First-principles data

Formula	Symmetry	Functional	Calculated band gap by G0W0, before the exciton [eV]
RbPH2	P21/m	G0W0 from r²SCAN, before the exciton	4.31
Sr12(O2)13	P-1, no. 2	G0W0 from r²SCAN, before the exciton	3.32
tetragonal SrZrO3	-	G0W0 from r²SCAN, before the exciton	5.81
CsTlCl2	Fm-3m, no. 225	G0W0 from r²SCAN, before the exciton	6.12